hexagonal KCaCO<sub>3</sub>F (space group #187) was studied in r²SCAN, where its elastic constant C<sub>11</sub> equals 110 GPa, its elastic constant C<sub>12</sub> equals 37.2 GPa, its elastic constant C<sub>13</sub> equals 29.6 GPa, its elastic constant C<sub>33</sub> equals 123 GPa and its elastic constant C<sub>44</sub> equals 22.1 GPa.

monoclinic Sc<sub>6</sub>Te<sub>2</sub>S (space group #12) was studied in PBEsol + spin-orbit coupling, where its ħω_p equals 2.3 eV, its root-mean-square Fermi velocity equals 0.25 ×10⁶ m/s, its logarithmic average phonon frequency ω<sub>log</sub> equals 17 meV, its root-mean-square phonon energy ħω_2 weighted by electron–phonon coupling equals 21 meV, its λ⟨(ħω)²⟩ equals 120 meV² and its phonon energy at 50% of the integrated e-ph coupling strength λ equals 19 meV.

Within r2SCAN+rVV10, monoclinic Ga<sub>2</sub>SrBa<sub>2</sub>As<sub>4</sub> (space group #12) (for T = 600 K) is found to have a frequency at which the normalised accumulated lattice thermal conductivity for 100 nm crystallites reaches 50% of 45 cm-1 and a frequency at which the normalised accumulated lattice thermal conductivity for 100 nm crystallites reaches 90% of 101 cm-1.

monoclinic In<sub>4</sub>Se<sub>3</sub>S<sub>2</sub> (space group #12) (for T = 300 K) was studied in r2SCAN+rVV10, where its frequency at which the normalised accumulated lattice thermal conductivity for 100 nm crystallites reaches 50% equals 47 cm-1 and its frequency at which the normalised accumulated lattice thermal conductivity for 100 nm crystallites reaches 90% equals 116 cm-1.

Holes in TlInS2 (space group R-3m) was studied in HSE06 + spin-orbit coupling, where its maximum S²σ/τ at 300 K equals 7.2 ×10¹⁰ W/(m K² s), its maximum S²σ/τ at 600 K equals 16 ×10¹⁰ W/(m K² s) and its maximum S²σ/τ at 900 K equals 34 ×10¹⁰ W/(m K² s).

Within r²SCAN, Sc5As4S (space group Immm) is found to have a minimum scandium–arsenic bond distance d<sub>min</sub> of 2.69 Å and a minimum scandium–sulfur bond distance d<sub>min</sub> of 2.71 Å.

Within r²SCAN, monoclinic Ca<sub>2</sub>SiF<sub>8</sub> (space group #12) (for T = 300 K) is found to have a κ<sub>L</sub>,a of 3.7 W/(m K), a κ<sub>L</sub> along b of 3.4 W/(m K) and a lattice thermal conductivity along the c axis of 5.0 W/(m K).

triclinic AgMnF6 (space group P-1) was studied in r2SCAN+U, where its total magnetic moment per atom equals 0.2 μB/atom.

Within r²SCAN, orthorhombic Al<sub>5</sub>As<sub>2</sub>PSe<sub>3</sub> (space group #25) (remark: signs depend on the cell's orientation) is found to have an e<sub>15</sub> component of the piezoelectric stress tensor of 0.11 C m⁻², an e<sub>24</sub> component of the piezoelectric stress tensor of 0.17 C m⁻², an e<sub>31</sub> component of the piezoelectric stress tensor of 0.05 C m⁻², an e<sub>32</sub> component of the piezoelectric stress tensor of 0.06 C m⁻² and an e<sub>33</sub> component of the piezoelectric stress tensor of 0.01 C m⁻².

Within r²SCAN, triclinic AlBaSi<sub>5</sub>O<sub>2</sub>N<sub>7</sub> (space group #1) (for T = 600 K) is found to have a κ<sub>L</sub>,a of 4.6 W/(m K), a κ<sub>L</sub> along b of 4.1 W/(m K) and a lattice thermal conductivity along the c axis of 3.9 W/(m K).

Within r²SCAN, defect chalcopyrite Ga<sub>2</sub>ZnSe<sub>4</sub> (remark: signs depend on the cell's orientation) is found to have an electro-optic coefficient r<sub>41</sub> of -3.33 pm/V, an electro-optic coefficient r<sub>63</sub> of -3.27 pm/V, an electro-optic coefficient r<sub>51</sub> of 0.37 pm/V and an electro-optic coefficient r<sub>13</sub> of 0.33 pm/V.

MnMoF6 (space group P-1) was studied in r2SCAN+U (remark: without LO-TO splitting), where its maximum zone-center phonon frequency (no LO-TO splitting) equals 621 cm-1.

CsCl-type CdPr was studied in r²SCAN, where its dω/dP of the highest-frequency phonon equals 4.3 cm-1/GPa, its −∂ln ν/∂ln V for the topmost phonon mode equals 2.10, its minimum Grüneisen coefficient of vibrational modes with wavenumbers of at least 50 cm-1 equals 2.1 and its bulk modulus B equals 50 GPa.

Within r2SCAN+rVV10, LiUO2(AsO4)·4H2O (space group P4/n) is found to have an rms atomic displacement of lithium per Cartesian direction at 0 K of 0.090 Å, an rms atomic displacement of uranium per Cartesian direction at 0 K of 0.033 Å, an rms atomic displacement of hydrogen per Cartesian direction at 0 K of 0.144 Å, an rms atomic displacement of arsenic per Cartesian direction at 0 K of 0.040 Å and an rms atomic displacement of oxygen per Cartesian direction at 0 K of 0.072 Å.

Electrons in MgS2 (space group Pa-3) was studied in r2SCAN + spin-orbit coupling, where its maximum S²σ/τ at 300 K equals 34 ×10¹⁰ W/(m K² s), its maximum S²σ/τ at 600 K equals 60 ×10¹⁰ W/(m K² s) and its maximum S²σ/τ at 900 K equals 73 ×10¹⁰ W/(m K² s).

Within r2SCAN+rVV10, orthorhombic GeSbSe (space group #52) (for T = 300 K) is found to have a median free path of the heat carriers of 62 nm, a median group velocity of heat-carrying phonons of 1.4 km s⁻¹ and a median lifetime of heat-carrying phonons of 34 ps.